compound; symmetry; system; theory; remark; result; measured
Pt2AgS4; P2/m; -; DFT-r2SCAN; -; reciprocal of the direction-averaged inverse hole effective mass 0.775 m_e; -
Pb2ScBiSn2O9; Cmmm; -; OFR2; doubtful; reciprocal of the direction-averaged inverse hole effective mass 1.492 m_e; -
BaGa4O7; Pmn21; -; DFT-PBEsol; -; reciprocal of the direction-averaged inverse hole effective mass 2.528 m_e; -
Ca2SiTe4; P21/m; -; revTPSS; -; reciprocal of the direction-averaged inverse hole effective mass 0.393 m_e; -
Cs5AuCl4; C2/m; -; DFT-PBEsol; -; reciprocal of the direction-averaged inverse hole effective mass 4.785 m_e; -
CaH2F4; Fddd; -; DFT-r2SCAN; -; "reciprocal of the direction-averaged inverse hole effective mass 4.815 m_e; Voigt–Reuss–Hill shear modulus 25.47 GPa; E_Hill 67.31 GPa; isotropic Poisson ratio (VRH) 0.321; polycrystalline longitudinal sound velocity 6.029 km s⁻¹"; -
Hf2Zr2S5Se3; Pm; +1.5% shear strain between [100] and [010]; rev-vdW-DF2; -; "reciprocal of the direction-averaged inverse hole effective mass 0.259 m_e; E_strained − E_unstrained 0.842 meV per atom; τ 0.771 GPa"; -
In2CS; I-42d; -; GLLB-SC; -; reciprocal of the direction-averaged inverse hole effective mass 0.231 m_e; -
TaI3Br; C2/m; -; rVV10; doubtful; reciprocal of the direction-averaged inverse hole effective mass 0.718 m_e; -
C5N4; R3c; +6.75% shear strain between [1-100] and [11-20]; rev-vdW-DF2; doubtful; reciprocal of the direction-averaged inverse hole effective mass 2.817 m_e; -
AgAlS2; Pna21; -; optB88-vdW; doubtful; reciprocal of the direction-averaged inverse hole effective mass 0.989 m_e; -
C14H14I6Sn; Cc; -; DFT-HSE06; doubtful; reciprocal of the direction-averaged inverse hole effective mass 0.971 m_e; -
C6F4Br2; P21/c; keeping the C6F4I2 lattice; rVV10; -; reciprocal of the direction-averaged inverse hole effective mass 2.405 m_e; -
hexagonal diamond Si; P63/mmc; -; MS0; -; reciprocal of the direction-averaged inverse hole effective mass 0.310 m_e; Si (Fd-3m): hole mass 0.537 m_e
C4H6O2; P21/c; under an applied pressure of 1.5 GPa; r²SCAN+D4; -; reciprocal of the direction-averaged inverse hole effective mass 3.758 m_e; -
MgPb2Sn2Te5; R3m; -; DFT-PBEsol; doubtful: the gap is so narrow that the bands may be inverted; reciprocal of the direction-averaged inverse hole effective mass 0.090 m_e; -